Calculated properties

Compound	Symmetry	Case	Method	Remark	Computed band gap [eV]	experimental value
BaSrNi<sub>2</sub>Zn<sub>2</sub>Ge<sub>4</sub>	C222, #21	pressurized to 12 GPa	r2SCAN+SOC	-	0.00	-
Pb<sub>2</sub>MgSn<sub>2</sub>Te<sub>5</sub>	R-3m, #166	-	TPSS	-	0.45	-
Sr<sub>3</sub>SnH<sub>2</sub>	Cmcm, #63	-	ωB97X	-	4.07	-
Mn6GaGe	P4/mmm	-2% biaxial strain in the (100) plane	GGA-PBEsol	-	0.00	-
B2 NiZn	-	-	HISS	-	0.00	-
Ca<sub>2</sub>MgTl<sub>4</sub>Al<sub>2</sub>	P-1, #2	P-1 ordering, 67% unlike pairs	BEEF-vdW	-	0.00	-
LiH<sub>3</sub>N<sub>3</sub>C<sub>3</sub>O<sub>3</sub>Cl	R3m, #160	-	PBEsol0	-	7.25	-
Sr<sub>2</sub>IrRhZn<sub>4</sub>	Amm2, #38	under +2.25% shear between [001] and [100]	HSE	-	0.00	-
CsCdInP<sub>2</sub>	C2/m, #12	-	HSE	-	1.25	-
C<sub>18</sub>H<sub>8</sub>N<sub>4</sub>Te<sub>2</sub>	C2/m, #12	pressurized to 1 GPa	TASK	-	0.00	-
molysite (FeCl<sub>3</sub>)	R-3, #148	-	r2SCAN+rVV10	not the ground state	1.25	-
La<sub>2</sub>Fe<sub>2</sub>SiGe<sub>3</sub>	Pm, #6	-	HSE	-	0.00	-
TaMo3S2Se4Te2	P3m1	-	HSE06+D3(BJ)	-	0.00	-
AgCu<sub>5</sub>	P-62m, #189	-	HISS	-	0.00	-
Fe<sub>5</sub>Ir<sub>4</sub>	I4/mmm, #139	under +1.2% shear between [110] and [001]	HSE	not the ground state	0.00	-
CsInTe	Cmcm, #63	-	r²SCAN	-	0.00	-
double perovskite WCdBa2O6	-	-	RS-DDH	-	4.90	-
α-CF4	C2/c	at 2 GPa	GLLB-SC	-	16.11	-
RuPd<sub>3</sub>Ir<sub>2</sub>Si<sub>3</sub>	Amm2, #38	-	LAK	-	0.00	-
BeCd3Te4	I-42m	+2.25% shear strain between [100] and [001]	HSE	-	1.96	-
TiVAl	I4mm, #107	lattice fixed to that of CoVAl	TM	-	0.00	-
C<sub>26</sub>H<sub>8</sub>F<sub>4</sub>N<sub>4</sub>S<sub>2</sub>	P2<sub>1</sub>/c, #14	pressurized to 0.5 GPa	TASK	-	0.40	-
KNbS<sub>3</sub>	Amm2, #38	-	HSE	-	0.50	-
PbCd<sub>2</sub>ZnSe<sub>4</sub>	Cm, #8	-	B1WC	-	1.17	-
TiTa<sub>2</sub>Se<sub>4</sub>	C2/m, #12	-	r²SCAN	-	0.00	-
Pt4SeS5Te2	P1	-	HSE06+D3(BJ)	-	0.00	-
W<sub>2</sub>MoTe<sub>6</sub>	P-6m2, #187	-	HSE	-	1.27	-
C8H10Sb2	P21/c	-	HSE06+D3(BJ)	-	0.34	-
beta-SnS	Cmcm, #63	(010) plane strained biaxially by -1%	LMBJ	-	0.49	unstrained SnS (Pnma): band gap 1.1 eV
ordered Zr<sub>0.5</sub>Ti<sub>0.5</sub>Te<sub>2</sub>	P2/m, #10	(100) plane strained biaxially by +2.4%	r2SCAN+D3(BJ)	-	0.00	-
WCo<sub>3</sub>Si<sub>5</sub>	I-4m2, #119	(001) plane strained biaxially by +0.8%	HSE	-	0.00	-
Ta<sub>2</sub>WS<sub>4</sub>Te<sub>2</sub>	P3m1, #156	-	HSE06+D3(BJ)	-	0.00	-